Simulation summary

According to r2SCAN, CuGeP₂ (Fdd2) has a theoretical E_gap of 0.00 eV. According to r2SCAN, TiNbRu2Co2 (Imm2) has a density of states within about 0.2 eV of the Fermi energy of 1.173 states/eV per atom. According to MACE-MPA-0 (machine-learned potential), GaHg₃Sr (I4mm) has a ΔEf of -0.32 eV atom⁻¹. At the r2SCAN level, Al₃Cr (I4/mmm) (uniaxial [001] strain of +2%, laterally clamped) (remark: not the ground state) shows a magnetization M of 0.65 Bohr magnetons per atom. At the HSE06 level, Sn₃Ru₂La₃ (C2/m) shows a volume per atom of 25.9 Å^3/atom. According to DSH, BeHg3S4 (P-43m) (at 2 GPa) has a theoretical lowest direct band-gap energy E_dir of 1.671 eV and a median ħω of optical transitions of 5.844 eV. At the r2SCAN+rVV10 level, C₂H₂N₂S (Pnma) shows a reciprocal of the direction-averaged inverse hole effective mass of 3.934 m₀. At the PBEsol level, InLuO₃ (R3c) (same cell size and shape as LuBiO₃) shows an elastic stiffness c33 of 139.4 GPa, an elastic stiffness c44 of 44.93 GPa, a Hill-averaged Poisson ratio of 0.247, a longitudinal sound velocity vl (polycrystalline) of 4.451 km s⁻¹, a speed of sound (shear waves, polycrystal) of 2.581 km s⁻¹ and a Debye temperature from elastic constants of 347.0 K. According to r2SCAN, Sn₃TiS₄Te₄ (C2) has a shortest S nearest-neighbour distance of 2.411 Å and a longest S bond length in the first coordination shell of 2.660 Å. According to r2SCAN, CdZrSi2O7 (C2) (-3% uniaxial strain along [100]) has a theoretical E_gap of 4.39 eV. At the HSE06 level, La4SiGe3 (Cm) shows a volume per atom of 26.6 Å^3/atom. At the r2SCAN+SOC level, AlZnY (P6₃/mmc) shows a density of states within about 0.4 eV of the Fermi energy of 0.523 states/eV per atom.